Computed values

compound & case & functional & remark & result \\
\hline
gaseous AsO2I & name: iododioxoarsenic & ωB97M-V//ωB97X-D3(BJ) & - & I 5p AO contribution to the ionized MO (vertical ionization) 91 %; O 2p AO contribution to the ionized MO (vertical ionization) 8 %; RMS radius of the vertically ionized orbital 1.6 Å \\
gaseous CoOI & name: iodooxocobalt & ωB97M-V//ωB97X-D3(BJ) & spin-contaminated & I 5p AO contribution to the ionized MO (vertical ionization) 96 %; RMS radius of the vertically ionized orbital 1.6 Å \\
gaseous SiCl2I2 & name: dichlorodiiodosilane & ωB97M-V//ωB97X-D3(BJ) & - & I 5p AO contribution to the ionized MO (vertical ionization) 98 %; RMS radius of the vertically ionized orbital 2.5 Å \\
gaseous BI2 & name: boron diiodide & ωB97M-V//ωB97X-D3(BJ) & - & I 5p AO contribution to the ionized MO (vertical ionization) 37 %; B 2p AO contribution to the ionized MO (vertical ionization) 34 %; B 2s AO contribution to the ionized MO (vertical ionization) 21 %; share of the vertical-ionization hole orbital not accounted for by the isolated atoms' occupied shells 8 %; RMS radius of the vertically ionized orbital 1.9 Å \\
gaseous SnMe2I2 & name: diiododimethyltin & ωB97M-V//ωB97X-D3(BJ) & - & I 5p AO contribution to the ionized MO (vertical ionization) 99 %; RMS radius of the vertically ionized orbital 2.6 Å \\
gaseous SnF3I & name: trifluoroiodotin & ωB97M-V//ωB97X-D3(BJ) & - & I 5p AO contribution to the ionized MO (vertical ionization) 95 %; RMS radius of the vertically ionized orbital 1.5 Å \\
gaseous PbI4 & name: lead tetraiodide & ωB97M-V//ωB97X-D3(BJ) & - & I 5p AO contribution to the ionized MO (vertical ionization) 99 %; RMS radius of the vertically ionized orbital 2.0 Å \\
gaseous IrOI2 & name: diiodooxoiridium & ωB97M-V//ωB97X-D3(BJ) & - & I 5p AO contribution to the ionized MO (vertical ionization) 64 %; Ir 5d AO contribution to the ionized MO (vertical ionization) 35 %; RMS radius of the vertically ionized orbital 2.3 Å \\